Computed values

## Rb3LiTl2F9 (P-3m1, #164)
DFT (r2SCAN) results
worst-axis resistivity scaling figure of merit ρ0 × λ: 620 ×10⁻¹⁶ Ω m²